DFT results

| Crystal | Symmetry | Case | Functional | Remark | Result |
|---|---|---|---|---|---|
| Y2Se3 | C2/c | (010) surface, 6.0 Å film | DFT-HSE06 | - | average nearest-neighbour interatomic distance 2.719 Å; film thickness (nucleus to nucleus) 3.960 Å; shortest interatomic distance d$_{min}$ 2.680 Å |
| sodium thallium indium sulfide Na$_{2}$TlInS$_{4}$ | No. 10 | As$_\text{S}$ (next to 2 In, 3 Na and 1 Tl), site fraction 1/16 | DFT-r2SCAN | - | ΔE$_{sub}$ 2.53 eV |
| intermetallic Mn$_{4}$Pt$_{2}$CuAg | No. 21 | - | DFT-r2SCAN | not the ground state | magnetization M 2.14 Bohr magnetons per atom |
| tungsten molybdenum carbide W$_{3}$MoC$_{4}$ | No. 44 | (100) facet, 7.2 Å thin film | r2SCAN+SOC | doubtful | average DOS within approximately ±0.2 eV of the Fermi level 0.348 states/eV per atom |
| MoP | P63/mmc | neutral Mo vacancy, under +1% of biaxial strain in the (0001) plane, 36-atom cell | optB88-vdW | - | average DOS within approximately ±0.4 eV of the Fermi level 0.427 states/eV per atom |
| Y$_{2}$TeSe(110) | No. 99 | 5.8 Å thin film | DFT-PBEsol | - | average DOS within approximately ±0.2 eV of the Fermi level 0.495 states/eV per atom |
| intermetallic Sc$_{3}$Mn$_{2}$CuPb$_{3}$ | No. 38 | - | vdW-DF | - | magnetization M 0.73 Bohr magnetons per atom |
| intermetallic TaVWMo | No. 65 | - | DFT-PBEsol | - | average DOS within approximately ±0.4 eV of the Fermi level 0.779 states/eV per atom |
| In$_{2}$CdGeN$_{4}$ | No. 121 | - | HSEsol | - | direction-averaged hole mass m$_{h}$ (harmonic mean) 0.309 m_e |
| Ga$_{3}$InTe$_{2}$Se$_{2}$ | No. 160 | - | DSH | - | theoretical widest band gap in the vicinity of the Fermi level 1.169 eV; theoretical highest occupied to lowest unoccupied eigenvalue gap 1.169 eV |
| Ga2Al3 | R-3m | Sn substituting for Al (next to 6 Al and 6 Ga), 1 in 21 | DFT-r2SCAN | - | average DOS within approximately ±0.4 eV of the Fermi level 0.354 states/eV per atom |
| intermetallic Zr$_{4}$TiZn | No. 123 | - | DFT-HSE06 | - | average DOS within approximately ±0.2 eV of the Fermi level 0.943 states/eV per atom |
| Am | No. 139 | V$_\text{Am}$[0], 32-atom host supercell | DFT-PBEsol | - | mean outward relaxation of the nearest neighbours around the defect -0.089 Å; largest displacement of a host atom 0.214 Å |
| intermetallic Nb$_{6}$MnRh | No. 200 | Rh$_\text{Nb}$[0], vs. pure elements, 32 atoms/cell | r2SCAN+rVV10 | doubtful: the cells may be in different spin or electronic states, so their differences needn't come from the stated change | E$_{form}$ -2.07 eV |
| HfSHBr | No. 160 | freestanding sheet, 2 monolayers | HSE06+D3 | doubtful | IP 7.21 eV |
| LaSr$_{2}$SbO$_{6}$ | No. 14 | V$_\text{Sr}$[0], 40-atom host supercell | DFT-PBEsol | - | total spin magnetic moment of the cell 2 μB; highest spin magnetic moment among all atomic sites 0.160 μB |
| PuOBr | P4/nmm | (100) surface, 10.1 Å film | DFT-r2SCAN | - | theoretical band gap E$_{g}$ 0.37 eV |
| NaBaAgSnS4 | I-4 | neutral Sn vacancy, 32-atom cell | DFT-r2SCAN | - | total spin magnetic moment of the cell 4 μB; highest spin magnetic moment among all atomic sites 0.383 μB |
| NaCl-type HfC | - | - | DFT-r2SCAN | - | average DOS within approximately ±0.4 eV of the Fermi level 0.120 states/eV per atom |
| intermetallic HfVGa(100) | No. 129 | 9.2 Å thin film | DFT-r2SCAN | - | surface energy 2.42 J/m² |
| tin lead cadmium sulfide Sn$_{2}$PbCd$_{2}$S$_{5}$ | No. 12 | - | PET-MAD-S 1.6+D3(BJ) (machine-learned potential) | - | formation energy per atom -0.66 eV atom⁻¹ |
| indium telluride In$_{3}$Te$_{4}$ | No. 166 | Ti$_\text{In}$ (site 2 of 2), site fraction 1/12 | rev-vdW-DF2 | - | average DOS within approximately ±0.4 eV of the Fermi level 0.333 states/eV per atom |
| AuCu4 | Immm | (010) surface, 5.3 Å film | DFT-r2SCAN | - | average nearest-neighbour interatomic distance 2.506 Å; film thickness (nucleus to nucleus) 3.801 Å; shortest interatomic distance d$_{min}$ 2.458 Å |
| PdLaGeN(100) | No. 129 | 3.9 Å thin film | EV93 | - | EA 2.46 eV |
| titanium tin platinum selenide TiSn$_{2}$Pt$_{2}$Se$_{10}$ | No. 12 | freestanding sheet, 1-layer-thick film | HSE06+D3(BJ) | - | theoretical minimum direct band gap 1.198 eV |
| intermetallic Sr$_{3}$Zn$_{3}$Al | No. 2 | - | HSE12 | - | average DOS within approximately ±0.4 eV of the Fermi level 0.524 states/eV per atom |
| NbNi2 | I4/mmm | (001) surface, 11.7 Å film | WC | doubtful: it includes the strain energy of another functional's geometry | surface energy 2.65 J/m² |
| K2MnHgCl6 | P-1 | I substituting for Cl (site 2 of 3), 1 in 18 | DFT-HSE06 | not the ground state; doubtful: this method may have relaxed the cell to another structure than the given one | theoretical widest band gap in the vicinity of the Fermi level 2.812 eV; theoretical highest occupied to lowest unoccupied eigenvalue gap 2.812 eV |
| hcp Ni(10-11) | No. 194 | 3.7 Å thin film | PBEsol+SOC | - | magnetization M 0.70 Bohr magnetons per atom |
| SrIr5Zn7 | C2 | Ga substituting for Zn (next to 4 Ir and 6 Zn), 1 in 14 | DFT-PBEsol | - | average DOS within approximately ±0.4 eV of the Fermi level 0.567 states/eV per atom |
| intermetallic Rh$_{8}$Pt$_{3}$ | No. 12 | - | AM05 | - | average DOS within approximately ±0.4 eV of the Fermi level 1.544 states/eV per atom |
| cesium palladium hydride Cs$_{2}$PdH$_{2}$ | No. 58 | (001) facet, 13.6 Å thin film | DFT-HSE06 | - | film thickness (nucleus to nucleus) 11.06 Å; shortest interatomic distance d$_{min}$ 1.683 Å |